Simulation summary

According to Boltzmann equation in r2SCAN, with Mg's mass set to 65.4, MgZnO2 (Pna21) (temperature: 300, grain: 20, mass of: Mg, mass: 65.4) has a mean lattice thermal conductivity in grains of 20 nm at 300 K by the Boltzmann equation in r2SCAN, with one element's mass changed of 9.84 W/(m K). At the Boltzmann equation in r2SCAN, with Zn's mass set to 112.4 level, Mg2ZnO3 (P-3m1) (temperature: 300, grain: 20, mass of: Zn, mass: 112.4) shows a mean lattice thermal conductivity in grains of 20 nm at 300 K by the Boltzmann equation in r2SCAN, with one element's mass changed of 5.95 W/(m K). At the Boltzmann equation in r2SCAN+rVV10, with Zn's mass set to 112.4 level, AgZn2GaTe4 (Cm) (temperature: 300, grain: 20, mass of: Zn, mass: 112.4) shows a mean lattice thermal conductivity in grains of 20 nm at 300 K by the Boltzmann equation in r2SCAN, with one element's mass changed of 0.91 W/(m K). According to Boltzmann equation in r2SCAN, with Ga's mass set to 114.8, Zn3GaAlO6 (R3m) (temperature: 300, grain: 20, mass of: Ga, mass: 114.8) has a mean lattice thermal conductivity in grains of 20 nm at 300 K by the Boltzmann equation in r2SCAN, with one element's mass changed of 5.21 W/(m K). According to Boltzmann equation in r2SCAN, with Sc's mass set to 118.7, calcite-type ScBO3 (R-3c) (temperature: 300, grain: 20, mass of: Sc, mass: 118.7) has a mean lattice thermal conductivity in grains of 20 nm at 300 K by the Boltzmann equation in r2SCAN, with one element's mass changed of 4.54 W/(m K). According to Boltzmann equation in r2SCAN, with V's mass set to 180.9, LaVN3 (C2/m) (temperature: 300, grain: 20, mass of: V, mass: 180.9) has a mean lattice thermal conductivity in grains of 20 nm at 300 K by the Boltzmann equation in r2SCAN, with one element's mass changed of 1.33 W/(m K). At the Boltzmann equation in r2SCAN+rVV10, with S's mass set to 74.9 level, HgGa4As4S (I-4) (temperature: 300, grain: 20, mass of: S, mass: 74.9) shows a mean lattice thermal conductivity in grains of 20 nm at 300 K by the Boltzmann equation in r2SCAN, with one element's mass changed of 1.23 W/(m K). According to Boltzmann equation in r2SCAN, with Mg's mass set to 65.4, MgZn4S5 (I-4) (temperature: 300, grain: 20, mass of: Mg, mass: 65.4) has a mean lattice thermal conductivity in grains of 20 nm at 300 K by the Boltzmann equation in r2SCAN, with one element's mass changed of 3.81 W/(m K). According to Boltzmann equation in r2SCAN+rVV10, with Te's mass set to 79, AgZnGaTe3 (Cm) (temperature: 300, grain: 20, mass of: Te, mass: 79.0) has a mean lattice thermal conductivity in grains of 20 nm at 300 K by the Boltzmann equation in r2SCAN, with one element's mass changed of 0.98 W/(m K). According to Boltzmann equation in r2SCAN, with Zn's mass set to 28.1, BeZnSi2P4 (I-4) (temperature: 300, grain: 20, mass of: Zn, mass: 28.1) has a mean lattice thermal conductivity in grains of 20 nm at 300 K by the Boltzmann equation in r2SCAN, with one element's mass changed of 7.81 W/(m K). According to Boltzmann equation in r2SCAN, with Si's mass set to 70, Zn2GeSiP4 (I-4) (temperature: 300, grain: 20, mass of: Si, mass: 70.0) has a mean lattice thermal conductivity in grains of 20 nm at 300 K by the Boltzmann equation in r2SCAN, with one element's mass changed of 4.29 W/(m K). According to Boltzmann equation in r2SCAN, with Be's mass set to 65.4, Zn3BeS4 (R3m) (temperature: 300, grain: 20, mass of: Be, mass: 65.4) has a mean lattice thermal conductivity in grains of 20 nm at 300 K by the Boltzmann equation in r2SCAN, with one element's mass changed of 3.28 W/(m K). According to Boltzmann equation in r2SCAN, with Hg's mass set to 65.4, Hg3BeS4 (I-42m) (temperature: 300, grain: 20, mass of: Hg, mass: 65.4) has a mean lattice thermal conductivity in grains of 20 nm at 300 K by the Boltzmann equation in r2SCAN, with one element's mass changed of 0.65 W/(m K). According to Boltzmann equation in r2SCAN, with Cs's mass set to 23, CsPd2O3 (R-3m) (temperature: 300, grain: 20, mass of: Cs, mass: 23.0) has a mean lattice thermal conductivity in grains of 20 nm at 300 K by the Boltzmann equation in r2SCAN, with one element's mass changed of 3.73 W/(m K). At the Boltzmann equation in r2SCAN, with N's mass set to 4 level, wurtsalt ZnZrN2 (P3m1) (temperature: 300, grain: 20, mass of: N, mass: 4.0) shows a mean lattice thermal conductivity in grains of 20 nm at 300 K by the Boltzmann equation in r2SCAN, with one element's mass changed of 4.63 W/(m K). According to Boltzmann equation in r2SCAN+rVV10, with Te's mass set to 79, Mg3Te2S (Cc) (temperature: 300, grain: 20, mass of: Te, mass: 79.0) has a mean lattice thermal conductivity in grains of 20 nm at 300 K by the Boltzmann equation in r2SCAN, with one element's mass changed of 2.10 W/(m K). At the Boltzmann equation in r2SCAN, with In's mass set to 24.3 level, wolframite indium orthotantalate (temperature: 300, grain: 20, mass of: In, mass: 24.3) shows a mean lattice thermal conductivity in grains of 20 nm at 300 K by the Boltzmann equation in r2SCAN, with one element's mass changed of 4.63 W/(m K). At the Boltzmann equation in r2SCAN, with As's mass set to 31 level, MgBeSi2As4 (I-4) (temperature: 300, grain: 20, mass of: As, mass: 31.0) shows a mean lattice thermal conductivity in grains of 20 nm at 300 K by the Boltzmann equation in r2SCAN, with one element's mass changed of 5.56 W/(m K). According to Boltzmann equation in r2SCAN+rVV10, with Li's mass set to 107.9, chalcopyrite lithium gallium ditelluride (I-42d) (temperature: 300, grain: 20, mass of: Li, mass: 107.9) has a mean lattice thermal conductivity in grains of 20 nm at 300 K by the Boltzmann equation in r2SCAN, with one element's mass changed of 0.90 W/(m K). At the Boltzmann equation in r2SCAN, with Ba's mass set to 40.1 level, BaLu2O4 (Pnma) (temperature: 300, grain: 20, mass of: Ba, mass: 40.1) shows a mean lattice thermal conductivity in grains of 20 nm at 300 K by the Boltzmann equation in r2SCAN, with one element's mass changed of 3.08 W/(m K). At the Boltzmann equation in r2SCAN, with Mg's mass set to 112.4 level, MgGa2Te4 (I-4) (temperature: 300, grain: 20, mass of: Mg, mass: 112.4) shows a mean lattice thermal conductivity in grains of 20 nm at 300 K by the Boltzmann equation in r2SCAN, with one element's mass changed of 1.03 W/(m K). At the Boltzmann equation in r2SCAN, with Zn's mass set to 14 level, ZnCN2 (zinc carbodiimide) (I-42d) (temperature: 300, grain: 20, mass of: Zn, mass: 14.0) shows a mean lattice thermal conductivity in grains of 20 nm at 300 K by the Boltzmann equation in r2SCAN, with one element's mass changed of 3.54 W/(m K). At the Boltzmann equation in r2SCAN, with Ba's mass set to 24 level, BaNiO3 (barium nickel trioxide) (P63cm) (temperature: 300, grain: 20, mass of: Ba, mass: 24.0) shows a mean lattice thermal conductivity in grains of 20 nm at 300 K by the Boltzmann equation in r2SCAN, with one element's mass changed of 7.03 W/(m K). According to Boltzmann equation in r2SCAN+rVV10, with S's mass set to 79, MgZnTeS (R3m) (temperature: 300, grain: 20, mass of: S, mass: 79.0) has a mean lattice thermal conductivity in grains of 20 nm at 300 K by the Boltzmann equation in r2SCAN, with one element's mass changed of 3.71 W/(m K).